Compound; Symmetry; Case; Method; Energy relative to the unstrained cell [meV/atom]; Mean in-plane stress, positive in tension [GPa]
Hf2Zr2N3; R3m, no. 160; -0.8% biaxial strain parallel to (0001); PET-OMat-S (machine-learned potential); 2.298; -3.466